majindeite (Mg₂Mo₃O₈), fluorine dopant on an oxygen site (F_O) (next to 1 Mg and 3 Mo), 1-in-16 replacement / GGA-PBEsol (remark: doubtful: the cells may differ in a second way, such as a distortion that only some of them made, so their differences needn't come from the stated change) / energy of substitution 0.41 eV